Simulation summary

| crystal | system | theory | remark | result |
|---|---|---|---|---|
| amorphous HfSiO₄ network | reaction Hf-O + CH3OH → Hf-OCH3 + H-O of one molecule with one Hf-O bond, one 1.98 Å bond chosen for a low-energy saddle point, first coordination shell 6 O around the attacked Hf and 1 Si + 1 Hf around the leaving O, whose bond angle is 142° | r2SCAN+rVV10 | barely checked against measurements; a learned potential made the glass; other bonds change too; probably about 0.2 eV too low, to judge by coupled cluster on molecules; the search is unsure in glasses with a metal; the attacked bond doesn't fully break; a higher saddle may lie on the way | energy of the activated complex relative to the free gas and the bare glass -0.63 eV; energy barrier relative to the most stable pre-reaction complex at the bond 0.37 eV |
| amorphous Hf2Si2O5N2 | reaction Hf-N + H2 → Hf-H + H-N of one molecule with one Hf-N bond, mean over 3 typical bonds | PBE0-D3(BJ) on r2SCAN+rVV10 geometries | barely checked against measurements; a learned potential made the glass; probably about 0.2 eV too low, to judge by coupled cluster on molecules; the search is unsure in glasses with a metal; at some sites the attacked bond doesn't fully break; at some sites the product is barely a minimum; at some sites a higher saddle may lie on the way; at some sites it includes a lasting rearrangement of the glass | energy of the activated complex relative to the free gas and the bare glass 1.92 eV |
| amorphous SiO_x network with stoichiometry x = 1.75 (represented by Si₄₀O₇₀) | reaction Si-Si + HCl → Si-Cl + H-Si of one molecule with one Si-Si bond, lowest identified by screening such bonds | rev-vdW-DF2 on r2SCAN+rVV10 geometries | barely checked against measurements; the glass is a bond-switching model; probably about 0.2 eV too low, to judge by coupled cluster on molecules | energy of the activated complex relative to the free gas and the bare glass 1.07 eV |
| Si₃₀C₁₀O₅₅H₃₀ model of organosilicate glass (SiCOH) with a methyl-to-silicon ratio of 1:3 | reaction Si-CH3 + HBr → Si-Br + CH4 of one molecule with one Si-CH3 bond, representative scissile bond of 1.83 Å, attacked Si center bearing 3 O and 1 C, departing C bearing 3 H and 1 Si, angled 110°, 110° and 112° from that bond | r2SCAN on r2SCAN+rVV10 geometries | barely checked against measurements; the glass is a bond-switching model; probably about 0.2 eV too low, to judge by coupled cluster on molecules | energy of the activated complex relative to the free gas and the bare glass 1.94 eV; energy barrier relative to the most stable pre-reaction complex at the bond 1.59 eV |